## amorphous Al2O3 on amorphous InGa3Zn2O8, O atom (bonded to 1 H at 0.96 Å, 1 Ga at 1.95 Å and 1 Zn at 2.06 Å; bonded to the added H; 1.6 Å into the amorphous InGa3Zn2O8 from the interface) at an O vacancy with added 2 H (charge +2; 0.9 Å into the amorphous InGa3Zn2O8 from the interface) in a stack
r²SCAN ΔSCF on HSE06 geometries results
remark: atoms' shifts narrowly missed their lab check; one small model of the interface; includes a wider rearrangement of the stack
core-level O 1s binding-energy shift (relative to the same atom without the defect): 1.94 eV

## NiAl in Pm-3m, cubic, free-standing 3 nm thick (100) film, 21 atomic layers, both faces Al-terminated, 300 K, current along [010]
DFT (r2SCAN) results
remark: not checked against measurements
ballistic conductance per width (Fermi level shifted by -0.2 eV): 38.7 G₀/nm
ballistic conductance per width (Fermi level shifted by -0.1 eV): 38.4 G₀/nm
ballistic conductance per width (Fermi level shifted by +0.1 eV): 38.3 G₀/nm
ballistic conductance per width (Fermi level shifted by +0.2 eV): 37.9 G₀/nm

## W self-diffusion in bulk bcc W
DFT (PBEsol) results
remark: the same calculation in r2SCAN missed its lab check
activation energy including any defect formation: 5.15 eV

## OH-terminated amorphous SiO₂ (4.1 OH nm⁻²), reaction butanal → C4H8O* (in which the surface's O-Si bond parts), 1.45 nm² cell
ωB97M-V//r²SCAN+rVV10 results
remark: r2SCAN+rVV10 missed its lab check on barriers; one patch of a glass that a learned potential made; the slab has a lower form
activation barrier (from the adsorbed state): 1.96 eV
transition-state energy (relative to the separated reactants): 0.77 eV